Calculations on D019 MoRh3 in P63/mmc (r2SCAN structure) with LAK yield a G/A (ballistic) across (0001) of 0.867 ×10¹⁵ S/m², a G/A (ballistic) across (101̄0) of 0.748 ×10¹⁵ S/m², a G/A (ballistic) across (112̄0) of 0.752 ×10¹⁵ S/m² and a G/A (ballistic) across (101̄1) of 0.885 ×10¹⁵ S/m².
With HISS, we obtain for the self-trapped-hole peroxide state (q = +2) in low-density amorphous InGaZnO₄ (ρ = 5.24 g/cm³) (on atoms within a few Å of an O site at the top of the valence band, originally bonded to Ga at 1.88 Å, Zn at 1.90 Å, In at 2.06 Å, Fermi level at the conduction band minimum, against the perfect film) (remark: a learned potential made the glass; not checked against measurements, and a related check on crystals missed; one site in one model) an energy required to form the defect in charge state +2 of 3.98 eV.
Calculations on the dissociation of gaseous BiBr into Bi and Br atoms with r2SCAN-D4//ωB97X-D3(BJ) (remark: not checked against measurements) yield a bond dissociation energy at 0 K of 2.74 eV.
With r2SCAN (VASP), we obtain for an interstitial sodium atom at an extrinsic-type stacking fault lying in the (111) plane of germanium in Fd3̄m, #227 (charge +1) (remark: not checked against measurements) a ΔE_seg (most stable site in or adjacent to the fault, < 0 if bound) of -0.542 eV.
With ωB97X-D3(BJ), we obtain for gaseous ZrCpF3⁻ (doublet, anion of: (cyclopentadienyl)trifluorozirconium) a ZPVE of 2.420 eV.
With r2SCAN, we obtain for interstitial H in amorphous In-W oxide (In:W = 14:1) (charge +1, as a hydroxyl whose O is bonded to In at 2.23 Å, In at 2.23 Å, In at 2.37 Å, with the next O 1.62 Å from H) (remark: a learned potential made the glass; this method's wavenumbers just missed their lab check) a harmonic O–H bond-stretching wavenumber of 3036 cm^-1, a length of the O–H bond of 0.997 Å and a Q_B(H) of 0.61 e.
Calculations on solid Zr(C8H8F3)2Cl2 (C8H8F3 has SMILES FC(F)(F)CC[c-]1cccc1) (molecular crystal, space group C2/c, 2 formula units per primitive cell) with rev-vdW-DF2 (remark: this method missed its lab check on differences between like compounds; this functional's sublimation energies depend on the pseudopotentials) yield an E_sub (no ZPE or thermal corrections) of 158.2 kJ mol⁻¹, a Δ_subH at 298 K (approximated by static Δ_subE − 2RT) of 153.2 kJ mol⁻¹, an intermolecular cohesive energy (molecules fixed in their crystal conformation) of 168.3 kJ mol⁻¹ and an energy of the gas-phase optimised molecule relative to the isolated molecule in its crystal conformation of -10.1 kJ mol⁻¹.
With HSE06-D3(BJ)//r2SCAN+rVV10, we obtain for the etch step F2(g) → F (on a further Si) + F (on the site's neighbour Si and a further Si), with the surface's Si-Si parted (the first reaction of F2 near the C-Si back bond of (*Si)2CF2; once the site has reacted with 1 F2; C in place of the reacting Si atom) on (100) silicon with a 2×1 dimer reconstruction and every dimer atom singly F-terminated (1.18 nm² cell) (remark: its k-points omit Γ, so the gap may be too wide) a computed HOMO–LUMO gap of the thin slab before the step, including surface states of 1.92 eV, a HOMO level of the slab before the etch step (E_vac = 0) of -7.17 eV, a vacuum-referenced lowest unoccupied eigenvalue of the slab prior to the step of -5.25 eV and a computed E_gap (thin slab, incl. surface states, products adsorbed) of 1.73 eV.
With r2SCAN+rVV10, we obtain for a surface Mo atom (bonded to 10 Mo, and to C and Co of the adsorbate; 0.1 Å above the adsorbate-free surface's top heavy atom; one of 2 alike) beside intact adsorbed CoCp(CO)2 on pristine Mo(110) (coverage 0.89 per nm²) a shortest Mo-Mo bond distance of 2.70 Å, a maximum Mo–Mo bond length of 3.21 Å, a r(Mo_surf–C_ads) of 2.33 Å and a r(Mo_surf–Co_ads) of 2.78 Å.
Calculations on the reaction BO* → B* + O* on Si-terminated C54-TiSi2(111) with harmonic transition-state theory on RPBE//rev-vdW-DF2 (remark: the surface itself rearranges) yield a log10 k_fwd (s⁻¹) at 200 °C of -2.7, a log10 k_fwd (s⁻¹) at 300 °C of -0.2, a log10 k_fwd (s⁻¹) at 400 °C of 1.5 and a lg(k_rev/s⁻¹) at 300 °C, site-normalised, unit coverages of 0.4.
Calculations on gaseous WCl5(NEtMe) with PBE0-D3(BJ) yield a dipole moment of the molecule, μ of 5.67 D, an energy of the highest occupied molecular orbital of -7.98 eV, a computed H-L gap of 3.48 eV, an E_ZPVE of 310.0 kJ mol⁻¹, a standard molar entropy at 298 K of 522 J/(mol K) and a harmonic IR peak position of the most intense band of 357 cm^-1.
Calculations on the breaking of the Ti-O bond in a cluster model of TiO₂, Ti(OH)₃-OTi(OH)₃, on reaction with HBr in the aqueous phase (3 further explicit waters, etchant at 1 mol/L, its parts already together, a path on which the metal first binds the new group) with ωB97M-V/C-PCM//B3LYP-D4 (remark: this method missed its lab check; the change with temperature is unreliable; the metal has fewer neighbors than in many solids, so may react far more easily than its film; the metal may hold too few waters; ωB97M-V's barriers on metals are below measured ones; forms with a further bridge, which can be much lower, were left out) yield a decadic logarithm of the Eyring–Polanyi rate per bond in s⁻¹ at 80 °C with the pre-formed etchant complex at 1 mol dm⁻³ of 4.1.
Calculations on gaseous TiEt (name: ethyltitanium) with PBE0-D3(BJ)//ωB97X-D3(BJ) (remark: the doublet is spin-contaminated, so the true gap may differ much) yield an electronic energy difference E(doublet) − E(quartet) of 0.44 eV.
With scalar-relativistic r2SCAN, we obtain for the isolated neutral Ga–W diatomic system (lowest electronic state found, spin-unrestricted) (remark: spin-contaminated, so the true ground state's may differ) a difference between the numbers of majority- and minority-spin electrons at 2.2 Å of 5.
With r2SCAN, we obtain for a Zn atom (bonded to 5 O; to 4 O without the defect; 2.97 Å from the defect) at interstitial H (charge -1; as a hydroxyl; nearest metals Ga at 2.4 Å, Zn at 2.7 Å, Ga at 2.8 Å, Zn at 2.8 Å and Zn at 3.0 Å) in amorphous mixed oxide of indium, gallium and zinc in the atomic proportions 3:1:1 (remark: such values missed their lab check; a learned potential made the glass; it may ionize in a larger cell; metals trap two of the electrons, and in HSE06 such forms are almost never as stable as charge +1; includes a lasting rearrangement of the glass) a ⁶⁷Zn quadrupolar coupling constant C_Q of 25.6 MHz and a quadrupolar asymmetry parameter η_Q of 0.49.
Calculations on the reaction Si-H + NH3 → Si-NH2 + H2 of one molecule with one Si-H bond in hydrogenated amorphous silicon carbonitride (SiCN:H) with 39% H (modelled as Si36N22C28H54) (at one 1.49 Å bond picked for a low product, with the attacked Si bonded to 1 H, 2 N and 1 C, and the leaving H to 1 Si) with rev-vdW-DF2 on r2SCAN+rVV10 geometries (remark: barely checked against measurements; the glass is a bond-switching model; other bonds change too; probably about 0.2 eV too low, to judge by coupled cluster on molecules) yield a barrier height ΔE‡ relative to the infinitely separated molecule and glass of 1.18 eV and an energy barrier relative to the most stable pre-reaction complex at the bond of 1.42 eV.
Calculations on the gas-phase DEA channel InH(NH₂)₂ + e⁻ → InH(NH₂)⁻ + NH₂ with PBE0-D3(BJ)//ωB97X-D3(BJ) (remark: not checked against measurements; a structure keeps a stray imaginary mode) yield a 0 K thermochemical limit for the reaction of 1.59 eV.
Calculations on Pca2₁ ZrO₂ with 6.25% Ti on the cation sites (clamped to the polar phase's (111) plane at -1% biaxial strain, in its own lowest orientation, one quasi-random Zr30Ti2O64 cell) with HSE06 on r2SCAN+rVV10 geometries (remark: not checked against measurements) yield a shift of the highest occupied level from its position in the polar Pca2_1 film, using anion alignment of 0.00 eV and an E_CBM − E_CBM(polar Pca21 film), aligned at the anions of 0.00 eV.
With rev-vdW-DF2//r2SCAN+rVV10, we obtain for the etch step *Ti + *OH + HF(g) → *Ti-F + H2O(g) (HF turning OH into H2O, with its F going to Ti; once the site has reacted with 1 HF) on adsorbate-free, TiO₂-terminated (001) slab of tetragonal SrTiO₃ (1.21 nm² cell) (remark: not checked against measurements) a pre-reaction adsorption energy, negative for a bound state of -0.87 eV, an energy change of reaction, separated reactants to products after desorption of -0.54 eV, a ΔE_rxn (separated reactants → adsorbed products, before desorption) of -0.97 eV and a desorption energy of the volatile product of 0.43 eV.
With r2SCAN, we obtain for Te-doped Si (Fd-3m, 7.7×10²⁰ cm⁻³, 1.56 at.% substitutional Te) (periodic array of neutral dopants, at the undoped r2SCAN lattice, no spin-orbit coupling) (remark: the same calculation in HSE06 missed its lab check; the band is ill-defined at some k-points) a Fermi energy measured from the top of the valence band of 1.015 eV.
Calculations on an N atom (in C6H18N3Si; bonded to 2 C and Si; accepting an H bond from O) of the adsorbed product of the step O-H* + SiH(NMe2)3 → O-Si(NMe2)3* + H2 on α-cristobalite SiO₂(101) surface with 4.9 single silanol groups per nm² (coverage 0.61 per nm²) with r2SCAN+rVV10 (remark: the product may have lower forms) yield a min. N-C bond distance of 1.46 Å, a max. N-C bond distance of 1.47 Å, a N-Si bond distance of 1.76 Å, a H···acceptor distance of the hydrogen bond accepted from O of 1.67 Å and a perpendicular height above the outermost heavy atom of the adsorbate-free substrate of 1.7 Å.
With r2SCAN-D4//ωB97X-D3(BJ), we obtain for gaseous MnH(CO)3 (name: tricarbonylhydridomanganese) (remark: a ground state's spin is unsure) an electronic energy difference (singlet minus triplet) of 0.09 eV and a change in electronic energy from triplet to quintet of 0.66 eV.
With r2SCAN+rVV10, we obtain for beryllium- and hafnium-codoped wurtzite AlN, with 25% and 25% of cation sites occupied, respectively (stress-free, one quasi-random Al24Be12Hf12N48 cell) a longitudinal sound velocity v_33^D of 7.14 km/s.
Calculations on the ligand transfer F* + AlCl(CH3)2 → CH3* + AlFCl(CH3), which hands CH3 to a top Hf atom (originally bonded to 5 F and 3 O; already with 2 CH3 in place of as many F) on fluorinated (1̄11) facet of m-HfO₂ carrying 18.3 F per square nanometre (1.31 nm² cell) with RPBE//r2SCAN+rVV10 (remark: not checked against measurements; the starting surface has a lower form; the surface is metastable, as it has a lower form) yield a pre-reaction adsorption energy, negative for a bound state of 0.06 eV.
Calculations on an O vacancy with added 2 H near the interface of amorphous Al2O3 on amorphous InGaZnO4 (0.7 Å into the amorphous InGaZnO4 from interface 2) with TASK (remark: one site in one model; shallow levels aren't counted; the passivant doesn't stay bonded at the defect; its depth differs with its charge) yield a lowest-formation-energy charge state with the Fermi level at the valence band edge of amorphous InGaZnO₄ of 4 e and a stable charge state at the CBM of amorphous InGaZnO₄ of 0.00 e.
With RPBE, we obtain for a regular Al-O bond near the interface of amorphous Al2O3 on bixbyite In2O3(001) (0.4 Å into the amorphous Al2O3 from interface 1, total charge 0, reaction: Al-O + H2O → Al-OH + H-O) (remark: one path at one site in one model; the bonds that change differ from those named; not checked against measurements) a forward activation energy of 1.20 eV, a back-reaction barrier, E_b,rev of 1.10 eV and a reaction energy of 0.10 eV.
With ωB97M-V/SMD//B3LYP-D4, we obtain for the first transition state in the aqueous cleavage of the Zn-O bond of Zn(OH)(H2O)2-OIn(OH)2(H2O) (a cluster model of an oxide of In, Ga, Zn or Sn, such as IGZO or ITO) by HF2⁻ (3 further explicit waters, etchant at 1 mol/L, a path on which the metal first binds the new group; at this point: Zn-F forms) a Wiberg bond order (WBO) of the zinc–oxygen bond to the leaving group of 0.15, an IAO charge on the central Zn atom of 1.56 e, a leaving-oxygen IAO charge of -1.02 e and a Wiberg bond index of the forming Zn–F bond of 0.04.
With r2SCAN on r2SCAN+rVV10 geometries, we obtain for a surface Ni atom (bonded to 4 Si, and to O of the adsorbate; 0.1 Å above the adsorbate-free surface's top heavy atom) beside intact adsorbed EtCOOH on bare Pnma-NiSi(010) (shortest cell edge along b) (coverage 0.89 per nm²) (remark: the thin slab distorts; the surface is metastable, as it has a lower form; at best metastable, as a reacted form is lower; a bond of the surface opens) a Bader charge on Ni in the ground state of -0.29 e and a Bader charge on Ni in the core-hole state, including the charge of the hole of 0.06 e.
Calculations on the reaction MoCl* → Mo* + Cl* on Si-terminated tetragonal MoSi2(112) precovered with 7.3 Si per nm² (1.24 nm² cell) with harmonic transition-state theory on r2SCAN+rVV10//rev-vdW-DF2 (remark: the same calculation in rev-vdW-DF2 missed its lab check on clean surfaces' barriers; the surface itself rearranges; the layer rearranges into a higher form than its reference, and a lower one may exist; the saddle has no imaginary mode on a rigid slab; the search may have missed a lower arrangement of the layer) yield a log10 k_fwd (s⁻¹) at 200 °C of 9.9, a log10 k_fwd (s⁻¹) at 300 °C of 10.3 and a log10 k_fwd (s⁻¹) at 400 °C of 10.6.
Calculations on a Cl atom (bonded to Hf) of intact adsorbed HfCl4 on (0001)-oriented β-Si₃N₄ with surface concentrations of 6.0 × 10¹⁴ NH₂/cm² and 6.0 × 10¹⁴ NH/cm² (coverage 0.67 per nm²) with PBEsol ΔSCF on r2SCAN+rVV10 geometries (remark: its lab check passed, but had no case like this) yield a Cl 2p3/2 BE (vs. E_vac of the adsorbate-free surface, one-point calibration to experiment) of 202.96 eV.
With PBEsol, we obtain for adsorbed Pt cluster of size n = 5 on Ta(110) (lowest form found, unreacted with the surface) (remark: the same calculation in r2SCAN+rVV10 missed its lab check; the program warned about an electronic state) an E_b/n relative to isolated gas-phase atoms (positive = bound) of 7.69 eV.
Calculations on the θ-CuAl₂(001) slab with one Ru atom substituted at the Cu site 1.0 Å below its Al-terminated surface with rev-vdW-DF2 (remark: this method missed its lab check on pure metals) yield a ΔE_sub (Ru from Ru(s), Cu to Cu(s)) of -1.10 eV and a ΔE_seg (this site minus the equivalent site at 3.5 Å depth) of -0.14 eV.